DFT results

Task: estimate the HSE06 result for a (110)-oriented surface of Cu1 Hf1 Mg1 Zn1 (F-43m, #216) (film 4.5 angstroms in thickness).
Answer: work function 3.9 eV